Calculated properties

Zr₂N₂S in P-3m1, -1% equibiaxial strain in (0001) by DFT (PBEsol) → CBM effective mass 0.41 m0
AgNCO in R3m by DFT (PBEsol) → CBM effective mass 0.70 m0
elpasolite Cs₂NaYCl₆ by DFT (PBE) → CBM effective mass 1.51 m0
B1 SrTe by DFT (PBE) → CBM effective mass 0.36 m0
layered LiCoO2 in R-3m, at 15 GPa by DFT (r2SCAN) → CBM effective mass 1.71 m0
ZnSe by AM05+U → CBM effective mass 0.13 m0; vs experimental value: electron mass = 0.16 m_e (298 K, density-of-states)
elpasolite Cs2NaYBr6 in Fm-3m by DFT (r2SCAN) (remark: doubtful) → CBM effective mass 1.33 m0
ordered PbMo₀.₅W₀.₅O₄ in I-4 by DFT (LDA) → CBM effective mass 0.99 m0
B₂AsSb in R3m, +1.5% strain applied along the [0001] axis by RPBE → CBM effective mass 0.31 m0
In₃BN₄ in R-3m by DFT (PBEsol) (remark: doubtful) → CBM effective mass 0.11 m0
K2Te in Fm-3m, -2% biaxial strain in the (001) plane by PBE+D3 → CBM effective mass 0.30 m0
3C-SiC, -1% strain applied along the [001] axis by GFN1-xTB (tight binding) (remark: doubtful: the result may have an error that comes from the set-up or the analysis) → CBM effective mass 0.43 m0; vs experimental value: unstrained SiC (zincblende, F-43m): electron mass = 0.31 m_e